La3LuO6 (#8) by DFT (PBE) (remark: doubtful) → mh* (harmonic average over directions) 2.671 m_0
cubic perovskite lead(II) titanate by DFT (PBE) → mh* (harmonic average over directions) 0.450 m_0